First-principles data

| Crystal | Space group | Case | Functional | min. optical phonon freq. at Γ (imag. as negative) [1/cm] |
|---|---|---|---|---|
| NbVB8 | C2/m, No. 12 | at 12 gigapascals | HSE06 | 247.5 |
| PbSnSSe | R3m, No. 160 | +1.6% [1-100] uniaxial strain, lateral dimensions fixed | PBEsol | 11.50 |